According to DFT (LDA), a neutral Y-on-Al antisite in YZn2Al2 [I4/mmm] (25-atom cell, from the pure elements) (remark: doubtful: it includes the strain energy of another functional's geometry) has a defect formation energy of 1.58 eV.
According to BEEF-vdW, a neutral Ti vacancy defect (VTi) in ZrTi₂TaGe₂ [P4mm] (vs. pure elements, 24 atoms/cell) (remark: doubtful: it includes the strain energy of another functional's geometry) has a defect formation energy of 1.76 eV.